| Formula | Space group | System | Theory | Remark | Result |
|---|---|---|---|---|---|
| AlAg2BS4 | I-4, No. 82 | V_Ag center, 2c site (0, 0.5, 0.25) | DD-RSH-CAM | - | acceptor ionization energy (0/1−) 0.18 eV; (0/1−) charge transition level below the CBM 3.53 eV |
| ternary skutterudite Rh2Ge3Se3 | R-3, No. 148 | V_Rh center, 18f (0.0, 0.5, 0.25) | r²SCAN with HSE06 band edges | - | acceptor ionization energy (0/1−) 0.01 eV; (0/1−) charge transition level below the CBM 0.96 eV; (1−/2−) charge transition level above the VBM 0.47 eV; (1−/2−) charge transition level below the CBM 0.50 eV; (2−/3−) charge transition level above the VBM 0.58 eV; (2−/3−) charge transition level below the CBM 0.39 eV |
| SrCa4O5 | C2/m | N on O's site, site 2c at 0 0 0.5 | r²SCAN with HSE06 band edges | - | acceptor ionization energy (0/1−) 2.41 eV; (0/1−) charge transition level below the CBM 2.75 eV |
| cubic Dy2O3 | - | Cr_Dy center, 8a (0, 0, 0) | HSE06 | 4f levels left out | (2+/1+) charge transition level above the VBM 0.47 eV; (2+/1+) charge transition level below the CBM 5.01 eV; (1+/0) charge transition level above the VBM 1.33 eV; donor ionization energy (1+/0) 4.15 eV; acceptor ionization energy (0/1−) 4.24 eV; (0/1−) charge transition level below the CBM 1.24 eV |
| TiGeO4 | Cmmm, No. 65 | Ti_Ge center | HSE06 | - | (1+/0) charge transition level above the VBM 0.07 eV; donor ionization energy (1+/0) 2.82 eV |
| Sn3GeO8 | Immm, No. 71 | Al_Sn center, crystallographic site 4f, (x, y, z) = (0.25, 0.5, 0) | HSE06 | further charges may be stable | (1+/1−) charge transition level above the VBM 0.79 eV; (1+/1−) charge transition level below the CBM 2.10 eV |
| Sn2CdCaSe4 | P2/m, No. 10 | In_Cd center | r²SCAN+rVV10 with HSE06 band edges | - | (1+/0) charge transition level above the VBM 0.27 eV; donor ionization energy (1+/0) 0.00 eV |
| AuOF | R-3 | S on F's site | r²SCAN with HSE06 band edges | - | (1+/0) charge transition level above the VBM 1.34 eV; donor ionization energy (1+/0) 1.88 eV; acceptor ionization energy (0/1−) 3.07 eV; (0/1−) charge transition level below the CBM 0.16 eV |
| Lu2Ge2O7 | P-1, No. 2 | Ge_Lu center, Wyckoff site 2i, x = 0.23, y = 0.45, z = 0.24 | HSE06 | - | (1+/1−) charge transition level above the VBM 3.03 eV; (1+/1−) charge transition level below the CBM 2.27 eV |
| CaAl2Si2-type Cd2BaAs2 | - | V_As center | r²SCAN+rVV10 with HSE06 band edges | further charges may be stable | (1+/0) charge transition level above the VBM 0.98 eV; donor ionization energy (1+/0) 0.01 eV |
| Sb2O3 | Pccn | Te on Sb's site | r²SCAN with HSE06 band edges | - | (1+/3−) charge transition level above the VBM 2.10 eV; (1+/3−) charge transition level below the CBM 1.10 eV |
| BaAgScS3 | Pnma | Ag on Ba's site | r²SCAN with HSE06 band edges | - | acceptor ionization energy (0/1−) 0.04 eV; (0/1−) charge transition level below the CBM 1.85 eV |
| orthorhombic perovskite GaYO3 | - | Zr_Y center | r²SCAN with HSE06 band edges | further charges may be stable | (1+/0) charge transition level above the VBM 5.04 eV; donor ionization energy (1+/0) 0.78 eV |
| alpha-quartz SiO2 | - | C_O-Mg_Si pair | PBE0 | C_O–Mg_Si(+2) has rearranged away from the named sites; C_O–Mg_Si(+2) may not be converged; C_O–Mg_Si(+1) may not be converged | (2+/1+) charge transition level above the VBM 3.55 eV |
| wolframite-type TaGaO4 | P2/c, No. 13 | H_i center | r²SCAN with HSE06 band edges | further charges may be stable | (1+/0) charge transition level above the VBM 4.52 eV; donor ionization energy (1+/0) 0.62 eV |
| Al2BiSe4 | P4/nnc, No. 126 | P_Se center | HSE06 | - | (1+/0) charge transition level above the VBM 0.66 eV; donor ionization energy (1+/0) 2.36 eV; acceptor ionization energy (0/1−) 0.75 eV; (0/1−) charge transition level below the CBM 2.27 eV |